First-principles data

B replacing Si at the coincidence interface between Si-terminated CoSi2(111) and Si-terminated 3C-SiC(111), substituting for Si 1.0 Å from the interface plane, one solute atom per 1.10 nm², matched at 9:13 surface cells, rotated by 13.9°, SiC strained by 1.5% and 1.5% by DFT (r2SCAN) (remark: not checked against measurements; an idealized interface, with no sites tried inside the SiC) -> segregation energy from a substitutional site in bulk CoSi2 (negative if bound) -0.84 eV
Ir(111) with adsorbed CH2NH by r2SCAN+rVV10//rev-vdW-DF2 (remark: the same calculation in rev-vdW-DF2 missed its lab check on binding energies) -> harmonic free energy of adsorption at 10 Pa (200 °C) -0.78 eV, harmonic free energy of adsorption at 10 Pa (300 °C) -0.50 eV, harmonic free energy of adsorption at 10 Pa (400 °C) -0.22 eV
gas-phase dissociation MeOCH2CH2OMe⁺ → CH3OCH2CH2 + OCH3⁺ (rearranged), parent molecule: 1,2-dimethoxyethane by ωB97M-V//ωB97X-D3(BJ) (remark: not checked against measurements) -> dissociation energy at 0 K 1.83 eV
amorphous indium gallium zinc oxide with an atomic ratio of In:Ga:Zn = 2:1:3, In atom (with a share of the trapped electrons; neighbours O at 2.19, 2.31, 2.38 and 2.46 Å; nearest metal Zn at 3.14 Å; 3.68 Å from the defect) at interstitial H (charge -1; as a hydroxyl; nearest metals In at 2.5 Å, Zn at 2.7 Å, In at 2.8 Å, In at 2.8 Å and In at 3.1 Å) by HSE06 ΔSCF on r2SCAN geometries (remark: not checked against measurements; a learned potential made the glass; it may ionize in a larger cell; metals trap two of the electrons, and in HSE06 such forms are almost never as stable as charge +1; includes a lasting rearrangement of the glass; without the cell's charged background, about 0.2 eV higher per unit of positive charge) -> core-level In 3d binding-energy shift (relative to its element's mean in the defect-free film) -0.76 eV
InGaZnO4 (P2/m), N on O's site next to Zn on Ga's site, Ga and Zn ordered in rows, charge +3, spin 1/2, on the O site with 1 Ga and 3 In at a mean 2.15 Å, about C1 symmetry, nucleus: Zn with 4 O at 1.94 to 2.19 Å, 3.01 Å from the atom with the most spin by PBEsol on HSE06 geometries (remark: the isotropic part lacks core polarization) -> isotropic ⁶⁷Zn hyperfine coupling a 19.0 MHz, axial ⁶⁷Zn hyperfine coupling b (A∥ = a + 2b) 1.89 MHz
clean monoclinic HfO2(-111) surface, F atom (bonded to 3 Hf of the surface) of reacted F2 (split into 2 × F (on Hf)), coverage 0.76 per nm² by HSE06 ΔSCF on r2SCAN+rVV10 geometries (remark: not checked against measurements; other products may be lower) -> core-level F 1s binding-energy shift (relative to F bonded to F in gaseous F2) -7.54 eV
one Mg adatom on Stone-Wales-defective free-standing graphene by RPBE on r2SCAN+rVV10 geometries (remark: not checked against measurements) -> barrier to pass through the sheet from where it lands 4.98 eV
β-Si3N4, Pt_i defect, charge +1, spin 1/2, about Ci symmetry, nucleus: Si with 4 N at 1.71 to 1.77 Å, 2.8 Å from the atom with the most spin, mean of 2 alike by DD-PBE0 on HSE06 geometries (remark: the isotropic part lacks core polarization) -> isotropic ²⁹Si hyperfine coupling a 4.27 MHz, axial ²⁹Si hyperfine coupling b (A∥ = a + 2b) -0.50 MHz
the gas-phase ligand exchange Ru(EtCp)2 + Al(CH3)3 → Ru(EtCp)(CH3) + Al(EtCp)(CH3)2 by ωB97M-V//ωB97X-D3(BJ) (remark: not checked against measurements) -> transition-state enthalpy at 298 K (relative to the separated reactants, singlet path, step 1 of 2) 137.2 kJ/mol
CNH* → CN* + H* on the Mo/Si-terminated (110) surface of tetragonal MoSi2 by optB88-vdW//rev-vdW-DF2 (remark: the same calculation in rev-vdW-DF2 missed its lab check) -> activation barrier from the adsorbed reactant 1.18 eV
C2F3O2⁻(aq), singlet; ligand, in any protonation state: trifluoroacetate by B3LYP-D4/C-PCM with no outer waters -> zero-point energy 67.6 kJ/mol
(2×2)-O_hcp/Ru(0001) at θ_O = 0.25, surface Ru atom (bonded to 2 H and 9 Ru, and to Si of the adsorbate; 1.1 Å below the adsorbate-free surface's top heavy atom) beside reacted SiH3(NiPr2) (split into C6H14NSi (on O and Ru) and 3 × H (on Ru)), coverage 0.99 per nm² by r2SCAN+rVV10 (remark: other products may be lower) -> shortest bond length Ru-H 1.77 Å, longest bond length Ru-H 1.78 Å, shortest bond length Ru-Ru 2.63 Å, longest bond length Ru-Ru 2.79 Å, bond length Ru-Si (to the adsorbate) 2.44 Å
polar o-ZrO2 co-doped on the cation sublattice with Sc (6.25%) and Nb (6.25%), stress-free, one quasi-random Zr28Sc2Nb2O64 cell, lowest unconstrained path found for polarization reversal in 32 formula units by DFT (LDA) (remark: not checked against measurements; its saddle is one of uniform reversal) -> switching barrier 37.0 meV per formula unit
polar orthorhombic (Pca21) HfO2 with N on 3.12% of the anion sites and F on 3.12% of the anion sites, stress-free, Hf32O60N2F2 cell, single domain, axis 1 the long one and 3 along the polarization as counted from fluorite by DFT (LDA) (remark: not checked against measurements) -> piezoelectric constant e33 -1.17 C/m², piezoelectric constant e31 -1.20 C/m², piezoelectric constant e32 -1.27 C/m², piezoelectric constant e15 -0.16 C/m², piezoelectric constant e24 0.65 C/m²
low-cristobalite SiO2(101) with 4.9 single silanol groups per square nanometre, reaction O-Si(SiCl3)Cl2* + H2O → O-Si(SiCl3)Cl(OH)* + HCl (co-reactant's ligand exchange; following O-H* + Si2Cl6 → O-Si(SiCl3)Cl2* + HCl; the grafted Si is bonded to one O of the surface; SiCl3 = trichlorosilyl), 1.63 nm² cell by HSE06-D3(BJ)//r2SCAN+rVV10 (remark: r2SCAN+rVV10 missed its lab check on barriers) -> activation barrier (from the adsorbed state) 0.54 eV, transition-state energy (relative to the separated reactants) -0.05 eV, reverse barrier (from the adsorbed products) 0.59 eV
anatase TiO2 co-doped with 2 Sc on Ti and 2 Cl on O sites per 8 formula units, lowest arrangement found, stress-free, space group P1, the ideal anatase cell's axes a ≤ b by DFT-PBEsol (remark: the same calculation in r2SCAN+rVV10 missed its lab check) -> soft-mode frequency along a 270 cm-1, soft-mode frequency along b 140 cm-1, soft-mode frequency along c 315 cm-1, soft-mode share of the ionic permittivity along a 0.41, soft-mode share of the ionic permittivity along b 0.33, soft-mode share of the ionic permittivity along c 0.19
4H-SiC (P63mc), Ga_C defect, 4H polytype, hexagonal (h) C site, charge +2, 3 unpaired electrons, no free-carrier scattering, 1e20 defects/cm³ by PBEsol (partly with r2SCAN force constants) + T-matrix and Boltzmann transport (remark: the same calculation in r2SCAN missed its lab check on dopants that give free carriers; the defect's scattering is probably a little low; leaves out scattering by the defect's spin or reorientation; from a small supercell, whose images affect the defect strongly) -> mean phonon-defect scattering rate (2 THz) 1.2 ns⁻¹, mean phonon-defect scattering rate (3 THz) 19 ns⁻¹, mean phonon-defect scattering rate (4 THz) 580 ns⁻¹, mean phonon-defect scattering rate (6 THz) 53 ns⁻¹, mean phonon-defect scattering rate (8 THz) 130 ns⁻¹, mean phonon-defect scattering rate (12 THz) 140 ns⁻¹
gaseous [Zn(SiMe3)2]2 by PBE0-D3(BJ) -> dipole moment 0.00 D, HOMO energy -5.83 eV, theoretical HOMO-LUMO gap 4.07 eV, zero-point energy 1171.2 kJ/mol, standard entropy at 298 K 889 J/(mol K), harmonic wavenumber of the strongest infrared band 849 cm-1
amorphous indium gallium zinc oxide with an atomic ratio of In:Ga:Zn = 1:1:2, O atom (bonded to 1 In, 1 Ga and 2 Zn; 3.83 Å from the defect) at interstitial H (charge +1; as a hydroxyl; nearest metals Zn at 2.3 Å, Ga at 2.4 Å, Ga at 2.7 Å, Zn at 2.9 Å and Zn at 3.1 Å) by LAK on r2SCAN geometries (remark: such values missed their lab check; a learned potential made the glass; includes a lasting rearrangement of the glass) -> quadrupole coupling C_Q of ¹⁷O -2.21 MHz
dissociation of adsorbed BH3 into adsorbed BH2 and H on Mo(111) by harmonic transition-state theory on RPBE//rev-vdW-DF2 -> log10 of the forward rate constant in s⁻¹ (200 °C) 10.8, log10 of the forward rate constant in s⁻¹ (300 °C) 11.2, log10 of the forward rate constant in s⁻¹ (400 °C) 11.5, log10 of the backward rate constant in s⁻¹ (300 °C, per site at unit coverages) 8.0, log10 of the reaction probability per collision from the gas (300 °C) 0.0
rutile SnO2 (P42/mnm), Ga on Sn's site, charge +1, spin 1, about C2v symmetry, nucleus: Sn with 6 O at 2.01 to 2.19 Å, 2.19 Å from the atom with the most spin, mean of 2 alike by DD-PBE0 on HSE06 geometries (remark: the isotropic part lacks core polarization) -> isotropic ¹¹⁹Sn hyperfine coupling a 57.5 MHz, axial ¹¹⁹Sn hyperfine coupling b (A∥ = a + 2b) 2.41 MHz
GaP, N_P defect, neutral by PBEsol (partly with r2SCAN force constants) + T-matrix and Boltzmann transport (remark: the same calculation in r2SCAN missed its lab check) -> lattice thermal conductivity at 300 K (1e17 defects/cm³) 96.9 W/(m K), lattice thermal conductivity at 300 K (1e18 defects/cm³) 96.4 W/(m K), lattice thermal conductivity at 300 K (1e19 defects/cm³) 92.4 W/(m K), lattice thermal conductivity at 300 K (1e20 defects/cm³) 70.3 W/(m K), lattice thermal conductivity at 300 K (1e21 defects/cm³) 35.2 W/(m K)
InP, Ru_In defect by hybrid DFT (HSE06) -> distance from the Ru atom to its nearest neighbour, P (charge 0) 2.30 Å, displacement of the Ru atom from the lattice site (charge 0) 0.05 Å, distance from the Ru atom to its nearest neighbour, P (charge -1) 2.28 Å, displacement of the Ru atom from the lattice site (charge -1) 0.21 Å
N on O's site in a stack of amorphous HfO2 between TaN(001) electrodes with 4.8 more O per nm², 9.0 Å from the electrode's outer plane at interface 1, in the amorphous HfO2, at a site bonded to 3 Hf, 8.0×10¹³ per cm² by LAK (remark: one site in one model) -> charge state at the electrode's Fermi level -1 e, number of Bader electrons that the electrode gains from the defect -0.45, Bader charge of the N atom -1.75 e